First-principles data

Crystal & Space group & System & Theory & Remark & Result \\
\hline
FeLa2LiO6 & R-3 & Ti dopant on a Li site (Ti(Li)), site fraction 1/4 & DFT-r2SCAN & not the ground state & net μ_spin per cell 15 Bohr magnetons; maximum local spin moment 3.214 Bohr magnetons \\
CmPd3 & Pm-3m & (111) surface plane, 9.4-Å-thick slab & v2-sregTM & not the ground state & near-Fermi-level density of states (DOS, window half-width ≈ 0.2 eV) 0.364 states/eV per atom; DOS spin polarization near E_F 22.41 %; maximum local spin moment 6.675 Bohr magnetons \\
Ti2ZrHf2S10 & P3m1 & Cl dopant on a S site (Cl(S)) (site 8 of 10), site fraction 1/30 & r2SCAN+rVV10 & doubtful & calculated widest gap in the density of states around E_F 0.211 eV \\
Al4NiPt2 & R-3m & (10-10) surface plane, 3.6-Å-thick slab & r2SCAN+rVV10 & - & near-Fermi-level density of states (DOS, window half-width ≈ 0.2 eV) 0.540 states/eV per atom \\
Ga4Au6Sr & P-6m2 & neutral Au vacancy defect (Vac(Au)) (4-fold site), 33-site supercell, all Δμ = 0 relative to the elemental phases & DFT-HSE06 & doubtful: it includes the strain energy of another functional's geometry & defect formation energy 0.9 eV \\
FeZn2 & I41/amd & - & MACE-MPA-0 (machine-learned potential) & - & average volume per atom 13 A^3/atom \\
IrFe8 & C2/m & - & DFT-PBEsol & - & net spin moment 2.1 μB/atom \\
In2Al5P3Sb4 & Cm & neutral Al vacancy (site 5 of 5), 42-atom cell, from the pure elements & DFT-r2SCAN & - & defect formation energy 2.6 eV \\
Mn2HfP2 & I4/mmm & (100) surface plane, 3.8-Å-thick slab & PBEsol+DMFT & - & largest long-lived d-shell local moment in the paramagnetic state 3.299 Bohr magnetons; max. instantaneous d moment 3.506 Bohr magnetons \\
IrBa8O2 & P-1 & neutral interstitial O (O(i)), simulation box of 33 atoms & vdW-DF & doubtful: the average over energy may be far from the value at the Fermi level itself, and can even change the other way & near-Fermi-level density of states (DOS, window half-width ≈ 0.4 eV) 0.561 states/eV per atom \\
CuAl2-type NiTa2 & I4/mcm & Ge dopant on a Ni site (Ge(Ni)), site fraction 1/8 & SG4 & - & near-Fermi-level density of states (DOS, window half-width ≈ 0.4 eV) 0.888 states/eV per atom \\
Li2NaAsO4 & Pmn2_1 & - & DFT-PBEsol & - & average volume per atom 12 A^3/atom \\
Li2CuAsS4 & I-42m & - & vdW-DF2 & - & calculated widest gap in the density of states around E_F 1.060 eV; calculated energy separation between the highest filled and lowest empty states 1.060 eV \\
Al5P4As & Cm & (010) surface plane, 3.9-Å-thick slab & MACE-MPA-0 (machine-learned potential) & - & specific surface energy 0.7 J/m2 \\
Al5Ni2Co2Pt & Cm & - & DFT-r2SCAN & doubtful & average volume per atom 12 A^3/atom \\
MoW3SeTe7 & P3m1 & Bi dopant on a Te site (Bi(Te)) (site 3 of 7), site fraction 1/21 & r2SCAN+rVV10 & - & unit cell dimension a 3.502 Å; unit-cell edge length c 28.24 Å; avg. dopant–NN distance (3 neighbors) 2.868 Å; per-atom volume change ΔV/V_0 -0.016 % \\